Calculated properties

## diamond-cubic Ge (Fd-3m), Ag on Ge's site, at the measured lattice, charge -2, spin 1/2, about Cs symmetry, nucleus: Ge with 4 Ge at 2.44 to 2.45 Å, 3.99 Å from the atom with the most spin, mean of 3 alike
r2SCAN on HSE06 geometries results
remark: probably depends on the cell's size; sensitive to the k-mesh; the isotropic part lacks core polarization
isotropic ⁷³Ge hyperfine constant: -7.52 MHz
⁷³Ge anisotropic hf coupling A_aniso (A∥ = A_iso + 2A_aniso): -1.26 MHz